Computed values

Crystal & System & Method & Remark & Result \\
\hline
isolated neutral Te–Pt diatomic system & pair potential normalized to the Coulomb repulsion of the bare nuclei, lowest electronic state obtained & scalar-relativistic r2SCAN & not checked against measurements; lacks spin-orbit coupling, which matters here & Coulomb screening factor for atoms 2 Å apart -6.07e-05; Coulomb screening factor for atoms 2.2 Å apart -0.000139 \\
reaction AlH2(acac)* → AlH(acac)* + H* on Al/Sc-terminated Al3Sc(111) & acac: acetylacetonate & harmonic transition-state theory on rev-vdW-DF2 & this method missed its lab check on barriers & 200 °C forward rate constant, log10(k/s⁻¹) 10.4; 300 °C forward rate constant, log10(k/s⁻¹) 10.9; 400 °C forward rate constant, log10(k/s⁻¹) 11.2; common logarithm of the rate constant of the back reaction in s⁻¹ per site, at 300 °C and unit coverages 7.2; log10 of the reaction probability per gas-surface collision at 300 °C 0.0 \\
α-aluminium oxide & Cr substituting for Al, energetically preferred configuration in each charge state & r²SCAN & not checked against measurements & V$_{rel}$ (q = 0) 3.2 Å³ \\
isolated neutral K–Ir diatomic system & positive sign corresponds to δ+ on Ir, lowest electronic state obtained & scalar-relativistic r2SCAN & - & dipole moment μ at an interatomic distance of 1.3 Å 0.56 D; dipole moment μ at an interatomic distance of 1.4 Å -0.09 D; dipole moment μ at an interatomic distance of 1.5 Å -0.80 D; dipole moment μ at an interatomic distance of 1.6 Å -1.52 D; dipole moment μ at an interatomic distance of 1.8 Å -2.92 D; dipole moment μ at an interatomic distance of 2 Å -5.96 D \\